Computed values

compound & space group & theory & density of states within about 0.4 eV of the Fermi energy [states/eV per atom] \\
\hline
PbRh6Sn & Cm, No. 8 & AM05 & 1.130 \\